DFT results

| Crystal | Space group | System | Theory | Result | experiment |
|---|---|---|---|---|---|
| MoSe2 | P2_1/m, #11 | -2.4% (001) biaxial strain | r2SCAN+D3(BJ) | a-axis lattice constant 5.795 Å; b-axis lattice constant 3.205 Å; unit cell dimension c 6.715 Å; density ρ 6.766 g/cm³; average nearest-neighbor distance ⟨dNN⟩ 2.521 Å; shortest Se–neighbor distance in the first coordination shell 2.488 Å | unstrained MoSe2 (P63/mmc): density = 6.9 g/cm³ |
| CO2 | R-3m, #166 | at a pressure of 1 GPa | HSE06+D3 | a-axis lattice constant 5.211 Å; density ρ 1.760 g/cm³; average nearest-neighbor distance ⟨dNN⟩ 1.162 Å; shortest O–neighbor distance in the first coordination shell 1.162 Å; distance from oxygen to the furthest atom in its first coordination sphere 1.162 Å | CO2 (solid, Pa-3) at ambient pressure: density = 1.563 g/cm³ (dry ice) |
| Ga6Pd | P4/mmm, #123 | - | r2SCAN meta-GGA | density ρ 7.003 g/cm³; average nearest-neighbor distance ⟨dNN⟩ 2.680 Å; a-axis lattice constant 4.345 Å; unit cell dimension c 6.589 Å; avg. 1NN shell distance (Ga site) 2.847 Å | - |
| Mg2CdZnO4 | P3m1 | - | PBEsol+D4 | mean atomic volume 12.7 Å3/atom | - |